First-principles data

B2 caesium bromide (under biaxial strain of +2.4% in the (110) plane, other dimensions fixed) was studied in PET-OMAD-S (machine-learned potential), where its energy relative to the unstrained cell equals 4.518 meV/atom and its mean in-plane stress, positive in tension equals 0.738 GPa. Within PBE, Ni₉Zn₃B₂C₃ [P-62m] is found to have a volume of 10 Å³ per atom. high quartz (silicon(IV) oxide) ((11-20) plane strained biaxially by -1%) was studied in HSE06@PBE, where its calculated band gap equals 7.6 eV. As measured, unstrained SiO2 (amorphous, fused silica) has a band gap of 9.0 eV (298 K). TaW₇ [C2/m] ((001) plane strained biaxially by -0.75%) was studied in PBEsol, where its density of states within about 0.2 eV of the Fermi level equals 0.393 states/eV per atom, its energy relative to the unstrained cell equals 3.204 meV/atom and its mean in-plane stress, positive in tension equals -4.059 GPa. Within GFN1-xTB (tight binding), SnGe₄Si₇ [Cm] is found to have an elastic Debye temperature of 368.1 K. Within PBE, LaTiFe4Si4 [C2/m] is found to have a density of 5.939 g/cm³, a mean distance to the nearest neighbour of 2.376 Å, a lattice constant a of 10.22 Å, a lattice constant b of 3.932 Å, a lattice constant c of 7.830 Å and a β of the conventional cell of 111.8 °. Y2ScAlO6 [P-6m2] (at 3 GPa) was studied in PBEsol (remark: without LO-TO splitting), where its highest zone-center phonon equals 842 cm⁻¹. Within rev-vdW-DF2, h-boron nitride [P6₃/mmc] (+2.4% strain applied along the [1-100] axis) is found to have a calculated band gap of 3.4 eV. In the lab, unstrained BN (hexagonal, P63/mmc) shows a band gap of 6.4 eV (approximate). Within rev-vdW-DF2, PbZnBiI [P-6m2] is found to have a formation energy of -0.1 eV per atom. Within PET-OMAD-S (machine-learned potential), CuPt-ordered InAlP2 [R3m] is found to have a volume of 23 Å³ per atom. InNbO₄ (indium orthoniobate) [P-4m2] (P = 2 GPa) was studied in GW (G0W0 from PBE), where its calculated smallest direct gap equals 3.414 eV. KAgWCl6 [F-43m] was studied in revPBE (remark: doubtful: it includes the strain energy of another functional's geometry), where its formation energy equals -0.8 eV per atom. Within PBEsol, Cu2Cd3P10 [R3m] is found to have an electron effective mass of 0.22 electron masses. Within PBEsol, CoNi₂Si₆ [I4/mmm] (P = 4.5 GPa) is found to have a volume of 12 Å³ per atom. TiSn₃Se₈ [P2/m] ((100) plane strained biaxially by +2.25%) was studied in PBE+D3(BJ), where its density of states within about 0.4 eV of the Fermi level equals 0.423 states/eV per atom, its energy relative to the unstrained cell equals 7.314 meV/atom and its mean in-plane stress, positive in tension equals 2.010 GPa. LiCoF₄ [P2₁/c] was studied in PBE0 (remark: not the ground state), where its magnetic moment equals 0.7 μB per atom.